Computed values

Compound & Symmetry & Functional & Result \\
\hline
Nb2TeO8 & C2/m & DFT-HSE06 & theoretical band gap 3.9 eV \\
BaY$_{4}$Si$_{3}$O$_{13}$ & P6$_{3}$ & DFT-r2SCAN & bulk modulus under hydrostatic loading 136 GPa \\
Au$_{4}$ZnIn$_{2}$Sn$_{3}$ & P3m1 & DFT-r2SCAN & bulk modulus B$_{0}$ 80 GPa \\
C$_{14}$H$_{12}$CdO$_{8}$S & P2/c & r2SCAN+rVV10 shifted to the HSE06 gap & n (E ∥ b, λ = 589 nm) 1.76; RI at 589 nm (45° from the c axis) 1.81; 589 nm refractive index along an indicatrix axis inclined at 18° to a 1.90 \\
MnSn2S4 & Cmmm & DFT-r2SCAN & maximum sphere-projected spin moment 4.19 μB \\
LiNi4Cd & F-43m & DFT-r2SCAN & imaginary part of the interband dielectric function at 3 eV 11; imaginary part of the interband dielectric function at 5 eV 5.5 \\
Na$_{2}$MnGe$_{2}$Se$_{6}$ & I4/mcm & r2SCAN+rVV10 & Na-site V$_{zz}$ 0.94 ×10²¹ V/m²; asymmetry parameter of the electric field gradient at Na 0.00; absolute value of eQV_zz/h at the sodium nucleus 2.37 MHz; frequency of the uppermost Na NQR line 1.18 MHz; Mn-site V$_{zz}$ -2.01 ×10²¹ V/m²; asymmetry parameter of the electric field gradient at Mn 0.00 \\
Cs$_{2}$CuF$_{4}$ & I4/mmm & DFT-r2SCAN & effective mass of electrons 15.00 m_e \\